DFT results

Formula  Symmetry  System  Method  Remark  Result
cesium sodium oxide (CsNaO₂)  C2/c  -  HLE17  doubtful  direction-averaged hole mass mh (harmonic mean) 4.267 mₑ
Pt2PN3  P21  -  PBEsol  doubtful: the gap is so narrow that the bands may be inverted  direction-averaged hole mass mh (harmonic mean) 0.290 mₑ
Al4CO4  Cmc21  +4.5% shear strain between [010] and [100]  MGGAC  doubtful  direction-averaged hole mass mh (harmonic mean) 5.578 mₑ
cobalt iodide (CoI₃)  C2/m  -0.8% uniaxial strain along [010]  r²SCAN+rVV10  doubtful  direction-averaged hole mass mh (harmonic mean) 1.247 mₑ
C₈H₆BrN₃O₂  P1̄  +1.2% biaxial strain in the (001) plane  r²SCAN+D3(BJ)  -  direction-averaged hole mass mh (harmonic mean) 2.436 mₑ; E_strained − E_unstrained 0.236 meV/atom; average in-plane stress (tensile positive) 0.322 GPa
C₂H₄N₂O₂  P2₁/c  at 1.5 GPa  HLE17  doubtful  direction-averaged hole mass mh (harmonic mean) 3.176 mₑ
copper calcium aluminum selenide (CuCaAlSe₃)  Cm  -  r2SCAN  doubtful  direction-averaged hole mass mh (harmonic mean) 0.853 mₑ
Sr₅SSe₄  Immm  -  MGGAC  -  direction-averaged hole mass mh (harmonic mean) 0.555 mₑ
C₉H₉ClO₃  P2₁  at 1 GPa  MS0  -  direction-averaged hole mass mh (harmonic mean) 2.271 mₑ
hexagonal close-packed Ar  -  -  HISS  doubtful  direction-averaged hole mass mh (harmonic mean) 3.648 mₑ
monoclinic AlNbO₄  -  +1.5% uniaxial strain along [010]  r2SCAN  doubtful  direction-averaged hole mass mh (harmonic mean) 3.071 mₑ
potassium aluminum selenide (KAlSe₂)  I4/mcm  -  PBEsol  doubtful  direction-averaged hole mass mh (harmonic mean) 0.770 mₑ
HgB₂GeO₆  R3̄  -  rSCAN  -  direction-averaged hole mass mh (harmonic mean) 1.711 mₑ
scandium lithium silver telluride (Sc₂LiAgTe₄)  Ima2  -  r2SCAN  -  direction-averaged hole mass mh (harmonic mean) 0.465 mₑ
C₆H₅AsO₃  P2₁/m  at 1 GPa  r²SCAN+D3(BJ)  doubtful  direction-averaged hole mass mh (harmonic mean) 3.000 mₑ
B₂S₂O₉  C2  +1% biaxial strain in the (001) plane  r²SCAN+rVV10  -  direction-averaged hole mass mh (harmonic mean) 2.749 mₑ